Simulation summary

Task: estimate the a fit to the RPA's screening (on r2SCAN's bands) result for Ca2NdTaO6 in Pc.
Answer: inverse screening radius 1.41 Å⁻¹

Q: What does a fit to the RPA's screening (on r2SCAN's bands) give for Ba3Ti3O6(BO3)2 in P-62m?
A: The inverse screening radius is 1.39 Å⁻¹.

Task: estimate the a fit to the RPA's screening (on r2SCAN's bands) result for sulvanite Cu3VS4.
Answer: inverse screening radius 1.28 Å⁻¹

Q: What does a fit to the RPA's screening (on r2SCAN's bands) give for CuAu-ordered Ga0.5Al0.5N?
A: The inverse screening radius is 1.41 Å⁻¹.

Task: estimate the a fit to the RPA's screening (on r2SCAN's bands) result for orthorhombic bismuth tantalate.
Answer: inverse screening radius 1.35 Å⁻¹

Q: What does a fit to the RPA's screening (on r2SCAN's bands) give for huntite-type SmAl3(BO3)4?
A: The inverse screening radius is 1.48 Å⁻¹.

Task: estimate the a fit to the RPA's screening (on r2SCAN's bands) result for Ca6N3I2Cl in P-3m1.
Answer: inverse screening radius 1.28 Å⁻¹

Q: What does a fit to the RPA's screening (on r2SCAN's bands) give for scheelite-type lanthanum arsenate?
A: The inverse screening radius is 1.43 Å⁻¹.